Calculated properties

Ti-site Be in amorphous TiB2, mean over sites
functional: PBEsol on r²SCAN geometries
remark: not checked against measurements; a learned potential made the glass; some hops differ from the host atom's; some hops end in hardly any well; sites were chosen for an easy hop of the host's atom
activation energy offset from titanium self-diffusion by vacancy hopping (migration energy difference minus vacancy binding energy): -1.43 eV

Ti-site Sb in amorphous Ti47N33O20, mean over sites
functional: DFT (r2SCAN)
remark: not checked against measurements; a learned potential made the glass; some hops differ from the host atom's; only 1 site gave a value; sites were chosen for an easy hop of the host's atom
activation energy offset from titanium self-diffusion by vacancy hopping (migration energy difference minus vacancy binding energy): -1.43 eV